First-principles data

formula & case & theory & Bader charge on a single O atom at 4.4 Å from the defect centre [e] & Bader charge on a single O atom at 4.5 Å from the defect centre [e] & Bader charge on a single O atom at 4.7 Å from the defect centre [e] & Bader charge on a single Si atom at 5.0 Å from the defect centre [e] \\
\hline
alpha-quartz SiO2 & F-As pair (F_O–As_Si), charge state 0 & r2SCAN & -1.62 & -1.62 & -1.62 & 3.23 \\